compound  symmetry  theory  energy of mixing from In2Se5 and Al2Se5 in the Cc structure [meV/atom]
InAlSe₅  Cc, no. 9  HSE06+D3  8.835